First-principles data

Task: estimate the r2SCAN ΔSCF on r2SCAN+rVV10 geometries result for a C atom (in C8H12HfNO2; bonded to H and 2 O) of the adsorbed product of the step O-Hf(C5H5)(NMe2)2* + HCOOH → O-Hf(C5H5)(NMe2)(O2CH)* + HNMe2 (earlier: HfCp(NMe2)3 binds at O-H and loses NMe2 as HNMe2) on (101)-oriented α-cristobalite SiO₂ with a single-silanol surface concentration of 4.9 × 10¹⁴ cm⁻² (adsorbed at an areal density of 0.61/nm²) (remark: not checked against measurements; the product may have lower forms; less sure, as electrons probably drifted into a level that the hole pulls down).
Answer: core-level C 1s binding-energy shift (relative to C bonded to H and 2 O in gaseous HCOOH) -1.41 eV and final-state (screening) part of the C 1s shift (relative to C bonded to H and 2 O in gaseous HCOOH) -1.89 eV